Simulation summary

- InGaAl8As4Sb6 in Pm: r2SCAN volume per atom 27.2 Å^3/atom